{"compound": "Mg3Y2CuAu", "space_group": "No. 5", "system": "C2 order", "method": "PBEsol", "crystallographic density D_x [g/cc]": 5.363, "mean distance to the closest neighbouring atom [angstrom]": 2.829, "cell length a [angstrom]": 8.262, "unit-cell edge length b [angstrom]": 20.46, "length of lattice vector c [angstrom]": 5.642, "lattice angle β of the conventional cell [°]": 95.28}
{"compound": "HfIr6Ge6", "space_group": "P6/mmm", "method": "r²SCAN", "crystallographic density D_x [g/cc]": 14.34, "mean distance to the closest neighbouring atom [angstrom]": 2.532, "cell length a [angstrom]": 5.494, "length of lattice vector c [angstrom]": 7.828, "average Ir-site bond length (10 nearest neighbors) [angstrom]": 2.673}